We ran one-shot HSE06 on r2SCAN+rVV10 orbitals and geometries on a free-standing HfO₂ slab (parent phase: tetragonal P42/nmc, orientation: (110), cation layers: 6) (indexed on a 3.6 × 3.6 × 5.2 Å cell, at -3% biaxial strain, bare) (remark: not checked against measurements) and found that its bulk energy change from the unstrained monoclinic (P21/c) phase to the parent crystal at the slab's strain is 257.0 meV per cation.
When a polar o-phase (Pca21) ZrO₂ (011) film with 8 layers of metal ions and vacuum on both sides (polar axis c, at -1.5% biaxial strain, bare, faces named by its polarization as cut) is calculated with r2SCAN on r2SCAN+rVV10 geometries (remark: not checked against measurements), the bulk energy change from the unstrained monoclinic (P21/c) phase to the parent crystal at the slab's strain is 72.9 meV per cation.